DFT results

| Compound | Symmetry | System | Method | Result |
|---|---|---|---|---|
| wurtzite AlN | P63mc | Hf on Al's site next to Mg on Al's site, charge -1, spin 1/2, about Cs symmetry, nucleus: Al with 4 N at 1.87 to 1.90 Å, 5.27 Å from the atom with the most spin | hybrid DFT (HSE06) | quadrupole coupling eQVzz/h of ²⁷Al 2.20 MHz; field-gradient asymmetry η 0.29; net spin on the atom (in its Voronoi cell) 0.009 electrons; net s spin on the atom (in its PAW sphere) 0.002 electrons; net p spin on the atom (in its PAW sphere) 0.002 electrons; net d spin on the atom (in its PAW sphere) 0.001 electrons |
| alpha-alumina | No. 167 | germanium–zirconium defect pair (Ge_Al–Zr_Al), charge -1, spin 1/2, about C3 symmetry, nucleus: Al with 6 O at 1.85 to 1.98 Å, 4.75 Å from the atom with the most spin, mean of 3 alike | hybrid DFT (HSE06) | quadrupole coupling eQVzz/h of ²⁷Al 2.31 MHz; field-gradient asymmetry η 0.34; net spin on the atom (in its Voronoi cell) 0.001 electrons |